Calculated properties

## VPt3 (space group Pm-3m), (100) surface, ending in 2 Pt over VPt
DFT-r2SCAN results
electron work function: 5.14 eV